At the MS-B86bl level, Sn substituting for Pt in L11 PtCu (space group R-3m) (12.5% Sn) shows an electronic density of states near the Fermi level (within about 0.4 eV) of 0.380 states/eV per atom.